| compound | space group | system | method | remark | result |
|---|---|---|---|---|---|
| trigonal Al3 As2 Ga1 P2 | P3m1, #156 | neutral vacant Al site (next to 1 As and 3 P), supercell of 32 atoms | r²SCAN | doubtful: the moment doesn't fit the electron count, so bands are partly filled on this k-mesh | total spin magnetic moment of the cell 1.556 Bohr magnetons; largest local magnetic moment (spin contribution) 0.290 Bohr magnetons |
| Ta2O5 | Pmmn | Sn substituting for Ta, 12.5% Sn | GGA-PBEsol | doubtful | total spin magnetic moment of the cell 0.303 Bohr magnetons; largest local magnetic moment (spin contribution) 0.041 Bohr magnetons |
| scheelite CaWO4 | - | Y-for-Ca substitution, with 12.5% yttrium | r²SCAN | - | total spin magnetic moment of the cell 1.002 Bohr magnetons; largest local magnetic moment (spin contribution) 0.325 Bohr magnetons |
| CuPN2 | I-42d | Ru substituting for Cu, 10% Ru | r²SCAN | - | total spin magnetic moment of the cell 1 Bohr magnetons; largest local magnetic moment (spin contribution) 0.627 Bohr magnetons |
| rhombohedral As2 Cs3 Na3 | R-3m, #166 | Cd-for-Na substitution, 1-in-12 replacement | HSE | doubtful | total spin magnetic moment of the cell 1 Bohr magnetons |
| rhombohedral Li1 Nb1 O6 Sr3 | R-3c, #167 | Pt-for-Li substitution, 1-in-4 replacement | LDA | - | total spin magnetic moment of the cell 0.999 Bohr magnetons; largest local magnetic moment (spin contribution) 0.583 Bohr magnetons |
| trigonal Cd5 Hg1 Se1 Te5 | P3m1, #156 | neutral vacant Cd site (site 4 of 5), supercell of 36 atoms | LDA | doubtful | total spin magnetic moment of the cell 0.000 Bohr magnetons |
| Mg2SiO4 | P-3m1 | In substituting for Si, 12.5% In | GGA-PBEsol | - | total spin magnetic moment of the cell 0.987 Bohr magnetons; largest local magnetic moment (spin contribution) 0.183 Bohr magnetons |
| tetragonal Ge1 O4 Si1 | I-4, #82 | In-for-Si substitution, with 20% indium | r2SCAN+rVV10 | - | total spin magnetic moment of the cell 1 Bohr magnetons; largest local magnetic moment (spin contribution) 0.163 Bohr magnetons |
| tetragonal Pt1 S1 | P42/m, #84 | B-for-Pt substitution (site 1 of 3), 1-in-16 replacement | PBEsol+SOC | doubtful: the moment doesn't fit the electron count, so bands are partly filled on this k-mesh | total spin magnetic moment of the cell 0.861 Bohr magnetons; largest local magnetic moment (spin contribution) 0.231 Bohr magnetons; highest atom-resolved orbital moment mL in absolute value 0.010 Bohr magnetons |
| monoclinic Al5 As6 Ga3 Sb2 | Cm, #8 | Sn-for-Sb substitution (next to 3 Al and 1 Ga), 1-in-6 replacement | GGA-PBEsol | doubtful: the moment doesn't fit the electron count, so bands are partly filled on this k-mesh | total spin magnetic moment of the cell 0.552 Bohr magnetons; largest local magnetic moment (spin contribution) 0.052 Bohr magnetons |
| rhombohedral C1 Cr1 N1 Zr1 | R3m, #160 | Hf-for-Zr substitution, with 14.3% hafnium | HSE | not the ground state | total spin magnetic moment of the cell 20.18 Bohr magnetons; largest local magnetic moment (spin contribution) 2.673 Bohr magnetons |
| YI3 | - | Hf substituting for Y in a sheet, 1 in 8 | LDA | - | total spin magnetic moment of the cell 1 Bohr magnetons; largest local magnetic moment (spin contribution) 0.469 Bohr magnetons |
| WAlO4 | C2/m | Ge substituting for Al, 1 in 6 | r2SCAN+rVV10 | - | total spin magnetic moment of the cell 1 Bohr magnetons; largest local magnetic moment (spin contribution) 0.209 Bohr magnetons |
| tetragonal I6 Pd1 Rb2 | I4/m, #87 | neutral vacant I site (5-fold site), supercell of 36 atoms | vdW-DF-cx | - | total spin magnetic moment of the cell 0.979 Bohr magnetons; largest local magnetic moment (spin contribution) 0.320 Bohr magnetons |
| rhombohedral Cr4 Se8 Sn1 | R-3m, #166 | neutral vacant Se site (site 1 of 2), supercell of 26 atoms | HSE | - | total spin magnetic moment of the cell 22.52 Bohr magnetons; largest local magnetic moment (spin contribution) 3.103 Bohr magnetons |